First-principles data

Within HSE06 on r2SCAN+rVV10 geometries, a free-standing (001) film of 6 cation layers cut from polar orthorhombic (Pca21) HfO2 (polar axis c, at +3% biaxial strain, bare, faces named by its polarization as cut) (remark: not checked against measurements) is found to have an energy of the equally strained crystal that it was cut from relative to the bulk monoclinic (P21/c) phase without strain of 149.7 meV per cation.